DFT results

Compound, Space group, Theory, Result
CaNbPd6, P4/mmm, r2SCAN, ΔEf -0.53 eV per atom
Ca3Cu2Ga4, C2/m, r2SCAN, g(EF) 0.48 per eV per atom
AuNbSe2, P63/mmc, r2SCAN, Fermi-level DOS projected onto Au 5d orbitals (per eV per Au atom) 0.011; Fermi-level DOS projected onto Nb 4d orbitals (per eV per Nb atom) 0.28; Fermi-level DOS projected onto Se 4p orbitals (per eV per Se atom) 0.027
Ca8IrPt2, Cm, r2SCAN, atomic volume 29.6 Å³ per atom